compound  space group  system  theory  mean outward shift of the defect site's first shell of neighbours [Å]  largest shift of a host atom [Å]
Ta3Nb5N8  Pm  neutral N vacancy (site 2 of 4), 32-atom cell  DFT (PBEsol)  -0.006  0.041
TiCo4Al  F-43m  neutral Al vacancy, 24-atom cell  DFT (r2SCAN)  -0.028  0.126
LaCuSb2  P4/nmm  neutral Cu-on-Sb antisite (4-fold site), 32-atom cell  DFT (PBEsol)  -0.221  0.228
Ba2LaCu3O6  P4/mmm  neutral O vacancy (5-fold site), 24-atom cell  DFT (PBEsol)  -0.160  0.160
Ge3Si3N8  P-6  neutral Si antisite on the N site (next to 2 Ge and 1 Si), 28-atom cell  DFT (r2SCAN)  0.075  0.255
InAlAsSb  Pmm2  neutral As vacancy, 32-atom cell  DFT (PBE)  -0.089  0.625
chalcopyrite LiInSe2  I-42d  neutral Se antisite on the Li site, 32-atom cell  DFT (PBEsol)  0.133  0.902
In2Al2P3As  Pm  neutral Al-on-In antisite (next to 1 As and 3 P), 32-atom cell  DFT (PBEsol)  -0.135  0.141
W2MoN3  P-6m2  neutral Mo vacancy, 24-atom cell  DFT (LDA)  0.023  0.075
Zr2Ti3N5  C2/m  neutral Zr vacancy, 30-atom cell  DFT (r2SCAN)  0.050  0.168
Al6P3Sb2As  C2  neutral As-on-Sb antisite, 36-atom cell  DFT (PBE)  -0.143  0.151
HfNbAl6  C2/m  neutral Al vacancy (next to 8 Al, 2 Hf and 2 Nb), 48-atom cell  DFT (PBE)  -0.022  0.085
CuPt-type GaInAs2  -  neutral Ga vacancy, 28-atom cell  DFT (r2SCAN)  -0.587  2.215
α-HfNCl  -  neutral N vacancy, 24-atom cell  PBE+D3(BJ)  0.035  0.101
W2SSe3  P3m1  neutral Se-on-W antisite (next to 6 Se), 24-atom cell  PBE+D3(BJ)  0.083  0.164
GeSi5N8  I-4  neutral N vacancy (next to 1 Ge and 2 Si), 28-atom cell  DFT (PBEsol)  -0.092  0.339